First-principles data

## Al2S3 (Cc), neutral Al vacancy (site 2 of 2), 30-atom cell, S-rich
r²SCAN results
E_form: 2.48 eV

## 2H-WSSe, neutral interstitial tungsten, 24-atom supercell, elemental reference states
rev-vdW-DF2 results
remark: doubtful: the cells may differ in a second way, such as a distortion that only some of them made, so their differences needn't come from the stated change
E_form: 4.21 eV

## NbWS2Se2 (P-6m2), neutral sulfur-on-selenium antisite defect, 24-atom supercell, elemental reference states
PET-MAD-S 1.6 (machine-learned potential) results
remark: doubtful: it includes the strain energy of another functional's geometry
E_form: -0.54 eV

## In2GaAs3 (I-4m2), neutral missing indium atom, 30-atom supercell, elemental reference states
r²SCAN results
remark: doubtful: it includes the strain energy of another functional's geometry
E_form: 3.77 eV

## ZrPtSi (Pnma), neutral Zr interstitial, 24-atom cell, from the pure elements
GGA-PBE results
E_form: 7.83 eV

## δ-TiH2 (Fm-3m), neutral C interstitial, 48-atom cell, Ti-rich
r2SCAN+rVV10 results
remark: doubtful: it includes the strain energy of another functional's geometry
E_form: 1.88 eV

## zinc indium selenide (I-4), neutral oxygen in an interstitial position, biaxially strained by -1% in the (001) plane, supercell of 35 atoms, pure-element chemical potentials
MACE-MPA-0 (machine-learned potential) results
E_form: -0.36 eV

## LiB2C4 (Amm2), neutral boron-on-lithium antisite defect, 28-atom supercell, elemental reference states
r²SCAN results
remark: doubtful: it includes the strain energy of another functional's geometry
E_form: 1.82 eV

## ordered Al0.25Ga0.75N (P3m1), neutral missing aluminum atom, 32-atom supercell, elemental reference states
GGA-PBE results
remark: doubtful: it includes the strain energy of another functional's geometry
E_form: 8.71 eV

## ordered HgS0.5Te0.5 (P63mc), neutral missing sulfur atom, 32-atom supercell, elemental reference states
PET-OMat-S (machine-learned potential) results
E_form: 0.73 eV

## α-Sn (Fd-3m), neutral Sn vacancy, 32-atom cell, from the pure elements
PET-MAD-S 1.6 (machine-learned potential) results
E_form: 2.03 eV
measured: Sn (I41/amd): vacancy formation energy 0.51 eV (assignment to single vacancy uncertain)

## HfPtSe2Te2, neutral Te vacancy (next to 1 Hf and 2 Pt) in a sheet, 36-atom cell, from the pure elements
GGA-PBEsol results
E_form: 1.33 eV

## ordered In0.5Ga1.5S3 (R3), neutral indium-on-gallium antisite defect (site 3 of 3), 30-atom supercell, elemental reference states
r²SCAN results
E_form: -0.06 eV

## CdZnS2 (P3m1), neutral Cd-on-Zn antisite, 36-atom cell, from the pure elements
GGA-PBEsol results
E_form: 0.27 eV

## ScGe2SbTe5 (P3m1), neutral antimony-on-germanium antisite defect (site 1 of 2), 36-atom supercell, elemental reference states
rev-vdW-DF2 results
E_form: 0.77 eV

## Hf3NbO8 (I-42m), neutral missing oxygen atom (10-fold site), 24-atom supercell, elemental reference states
GGA-PBEsol results
remark: doubtful: it includes the strain energy of another functional's geometry
E_form: 6.03 eV

## ordered W0.5Mo0.5Si2 (Cmmm), neutral tungsten-on-molybdenum antisite defect, 36-atom supercell, elemental reference states
AM05 results
remark: doubtful: it includes the strain energy of another functional's geometry
E_form: 0.45 eV

## ordered W0.75Mo0.25S2 (Pmm2), neutral sulfur-on-tungsten antisite defect (site 2 of 3), 24-atom supercell, elemental reference states
PET-OMat-S (machine-learned potential) results
remark: doubtful: it includes the strain energy of another functional's geometry
E_form: 5.92 eV

## ordered Hf0.6Zr0.4Se2 (P-3m1), neutral hydrogen in an interstitial position, 45-atom supercell, elemental reference states
MACE-MPA-0+D3(BJ) (machine-learned potential) results
E_form: 0.54 eV

## InAlCTe (R3m), neutral Te vacancy, 28-atom cell, from the pure elements
WC results
remark: doubtful: it includes the strain energy of another functional's geometry
E_form: -1.05 eV

## ordered Al0.25Ga0.75P (P-43m), neutral aluminum-on-phosphorus antisite defect, 32-atom supercell, elemental reference states
GGA-PBE results
remark: doubtful: it includes the strain energy of another functional's geometry
E_form: 3.70 eV

## Sc3Au3Ga8 (C2/m), neutral missing scandium atom (18-fold site), 28-atom supercell, elemental reference states
MACE-MPA-0 (machine-learned potential) results
E_form: 2.17 eV

## NaLiTaNbO6 (R3), neutral interstitial lithium, 40-atom supercell, elemental reference states
GGA-PBEsol results
remark: doubtful: it includes the strain energy of another functional's geometry
E_form: -0.66 eV

## Sn2S2SeTe (P3m1), neutral missing tin atom (next to 3 S and 3 Se), 24-atom supercell, elemental reference states
PBE+D3(BJ) results
E_form: 2.83 eV